Computed values

Crystal	Symmetry	System	Theory	Remark	Result
AlRuMnTi	F-43m, cubic	(110) surface, 6.3 Å film	WC	-	work function Φ 4.4 eV
SnAu2Ag	Cmc2_1, orthorhombic	-	PBEsol	doubtful: the cell and its end members may not have kept one structure	ΔH_mix relative to Au3Sn (Cmcm) and Ag3Sn (Cmcm) -11.89 meV/atom
Pd2YSb	-	slab model of the (11-20) surface, about 11 Å thick (on the ordered crystal's own axes)	HSE06	-	theoretical band-gap energy 0.0 eV
Ga2Ni2Sr	Fddd, orthorhombic	-	PBEsol	-	density of states N(E) averaged over approximately E_F ± 0.2 eV 0.590 states/eV per atom
ZrTa5NiGe2	Amm2	-	PET-OMat-S (machine-learned potential)	-	aggregate shear-wave velocity V_S 2.469 km/s; Debye temperature from elastic constants 318.6 K
Hf4BiAsP2	P-6m2	-	HSE06	-	theoretical band-gap energy 0.0 eV
CrZn4	-	(110) film, about 13 Å thick ({210} on the underlying cubic axes), with Cd for the outermost Zn	PBEsol	-	net spin moment 0.7 μB/atom
β-CrRbCl3	-	-	r2SCAN+rVV10	not the ground state	net spin moment 0.8 μB/atom